compound; symmetry; case; theory; result
La4Sb3Bi; I4/mmm; -; r²SCAN+SOC; density of states N(E) averaged over approximately EF ± 0.4 eV 0.149 states/eV per atom
Zn5AuNi6; P2/m; -; HSE12; density of states N(E) averaged over approximately EF ± 0.4 eV 0.221 states/eV per atom
Ti3CrAl2C2; P3m1; Zr substituting for Ti (site 3 of 3), 1 in 12; PBEsol; density of states N(E) averaged over approximately EF ± 0.4 eV 0.489 states/eV per atom
Fe2PtNi; I4/mmm; neutral Pt vacancy, 32-atom cell; r2SCAN; "density of states N(E) averaged over approximately EF ± 0.4 eV 0.631 states/eV per atom; spin polarization near EF -60.17 %; maximum local spin moment 3.134 μ_B"
W2B; I4/mcm; germanium incorporated on the tungsten sublattice (Ge_W), site fraction 1/16; r2SCAN; density of states N(E) averaged over approximately EF ± 0.4 eV 0.467 states/eV per atom
CrV2Ti; P4/mmm; neutral vanadium on the chromium site, 32-atom host supercell; PBEsol; density of states N(E) averaged over approximately EF ± 0.4 eV 1.420 states/eV per atom
GaHf3N; Cmcm; -; r2SCAN; density of states N(E) averaged over approximately EF ± 0.4 eV 0.466 states/eV per atom
GaBAsSb; Pmm2; neutral Sb-on-Ga antisite, 32-atom cell; PBEsol; density of states N(E) averaged over approximately EF ± 0.4 eV 0.195 states/eV per atom